Calculated properties

| formula | space group | case | theory | remark | result |
|---|---|---|---|---|---|
| Sc$_4$Rh$_2$CuZn(10$\bar{1}$0) surface | No. 166 | 5.3 Å slab | HSE06 | - | work function 3.35 eV |
| In$_4$P$_3$As(11$\bar{2}$0) surface | No. 156 | 10.5 Å slab | HISS | doubtful: it includes the strain energy of another functional's geometry | surface energy 0.64 J/m² |
| La2Co2BC3 | P1 | - | MACE-MPA-0 (machine-learned potential) | - | shear modulus (Hill average) 64.28 GPa; Young's modulus (Hill average) 169.4 GPa; highest zone-centre vibration of the computed cell 1285 cm⁻¹; energy of mixing from LaCoC2 and LaCoB2 in the Cc structure -21.34 meV/atom; Poisson's ratio (Hill average) 0.318; longitudinal speed of sound in a polycrystal 6.022 km/s |
| Hf$_3$MnIr$_2$(110) surface | No. 123 | 9.2 Å slab | PBEsol | - | calculated band gap 0.00 eV |